DFT results

Mo(111) surface reaction step Al(CH₃)₂(s) + MoF₆(s) → Al(CH₃)₂F(s) + MoF₅(s), with (s) denoting an adsorbed surface species by harmonic transition-state theory on optB88-vdW//rev-vdW-DF2 (remark: the same calculation in rev-vdW-DF2 missed its lab check on barriers) => log10(k_rev/s⁻¹) at 300 °C, per site at unit coverages -8.5
cubic Cu₂O (cuprous oxide) (#224), Cl–H complex (Cl_O–Hᵢ), minimum-energy configuration at every charge state by DD-r2SCAN (remark: not checked against measurements) => relaxation volume ΔV_rel of the +1 charge state, Fermi energy at the valence band edge 8.0 Å³, ΔV_rel (q = +1, E_F = E_C) 11.3 Å³
a 4-atom Mo cluster on α-cristobalite SiO2(101) with 4.9 single silanols per nm², lowest form found, unreacted with the surface by HSE06+D3(BJ)//r2SCAN+rVV10 (remark: the same calculation in r2SCAN+rVV10 missed its lab check; may include a change of the surface itself; rests on an intact structure that is metastable against reacting with the surface; the flat form isn't level) => energy released per atom on forming the adsorbed cluster from free gas-phase atoms (positive if exothermic) 2.34 eV, reaction energy for dissociation into adsorbed fragments of 2 and 2 atoms 2.36 eV
CH₂CHCCH₂ adsorbed on the Rh (111) facet by rev-vdW-DF2 => closest C(ads)–Rh(surf) contact 2.01 Å, C-H bond length of the adsorbed species 1.10 Å, maximum C-C bond length within the adsorbate 1.47 Å